DFT results

Calculations on Pt$_3$Ni$_4$ (R3, rhombohedral) with GGA-PBEsol yield a transverse speed of sound in a polycrystal of 2.411 km/s and an elastic Debye temperature of 346.3 K.
Calculations on Ti$_3$RuCoCu (I4/mmm, tetragonal) (under biaxial strain of -1.5% in the (001) plane) with r²SCAN yield a lattice constant a of 4.235 Å, a lattice constant c of 18.64 Å, a density of 7.296 g/cm³, a mean distance to the nearest neighbour of 2.613 Å, a shortest distance from Cu to its first shell of neighbours of 2.647 Å and a longest distance from Cu to its first shell of neighbours of 3.119 Å.
With GGA-PBEsol, we obtain for Zr2ZnC (P63/mmc) a formation energy of -0.6 eV/atom.
Calculations on MgSbS$_2$I (C2/m, monoclinic) with GGA-PBEsol yield a computed band gap of 1.3 eV.
When WAlO4 (C2/m) at ambient pressure is measured, the density is 7.69 g/cm³ (single crystal). With r²SCAN, we obtain for WAlO$_4$ (Immm, orthorhombic) (under 15 GPa pressure) (remark: doubtful: the cells may differ in a second way, such as a distortion that only some of them made, so their differences needn't come from the stated change) a lattice constant a of 6.278 Å, a lattice constant b of 6.235 Å, a lattice constant c of 11.74 Å, a density of 7.941 g/cm³, a mean distance to the nearest neighbour of 1.882 Å and a shortest distance from W to its first shell of neighbours of 1.887 Å.
With BEEF-vdW, we obtain for Y2Ni4AlSi3 (P-4m2) (+0.8% biaxial strain in the (001) plane) a volume of 15 Å³/atom.
Calculations on cubic perovskite CsMgF$_3$ (initial symmetry I4/mcm) with HSE yield an energy relative to the Pm-3m structure of 0.00 meV/atom.
Calculations on Nb$_8$Ni (I4/mmm, tetragonal) with MACE-MPA-0 (machine-learned potential) yield a bulk modulus of 185 GPa.
With GGA-PBEsol, we obtain for Y$_5$BSe$_4$ (I4/m, tetragonal) a formation energy of -1.6 eV/atom.
Calculations on Sb$_2$TeSe$_2$ (C2/m, monoclinic) with r2SCAN+D3(BJ) yield a lattice constant a of 20.10 Å, a lattice constant b of 4.113 Å, a lattice constant c of 7.103 Å, a density of 6.045 g/cm³, a mean distance to the nearest neighbour of 2.839 Å and a β of the conventional cell of 98.20 °.
Calculations on MgZn5S6 (C222) with AM05 yield an electron effective mass of 0.18 m_e.
Calculations on GaAl$_4$AsSb$_4$ (Imm2, orthorhombic) (under 1 GPa pressure) with revTPSS yield a computed band gap of 0.8 eV.